First-principles data

Compound, Case, Theory, Remark, Defect level (+3/+2) above EV of a-ZrO₂ [eV], Defect level (+2/+1) above EV of a-ZrO₂ [eV]
V_O + H near the interface of a-ZrO₂ on a-Al₂O₃, 1.8 Å from interface 1 on the amorphous ZrO₂ side, HSE06, one site in one model; a metastable level; the passivant doesn't stay bonded at the defect; its depth differs with its charge; this method missed its lab check, 4.23, 1.69